wolframite-type GaTaO4 (P2/c), (010) surface, 16.7 Å film; SevenNet-0+D3(BJ) (machine-learned potential); γ_surf 1.53 J m⁻²
CeMn2Si2 (I4/mmm); PBEsol; mean atomic volume 15.6 Å³ per atom
NbCrGaC (P63mc), (11-20) surface, 6.0 Å film; PBEsol; average DOS within approximately ±0.2 eV of the Fermi level 0.813 states/eV per atom
Sc5PS4 (Immm); optB88-vdW; computed Eg 0.00 eV